First-principles data

* gaseous MoMe(CO)⁻, quintet, anion of: carbonyl(methyl)molybdenum: r²SCAN-D4//ωB97X-D3(BJ) (remark: the singlet is spin-contaminated, so the true gap may differ much; a ground state's spin is unsure) singlet–quintet electronic energy gap, E(singlet) − E(quintet) 0.14 eV
* gaseous RuF4, name: ruthenium tetrafluoride: r²SCAN-D4//ωB97X-D3(BJ) singlet–quintet electronic energy gap, E(singlet) − E(quintet) 0.98 eV, spin-state splitting E_triplet − E_quintet (no ZPE) 0.69 eV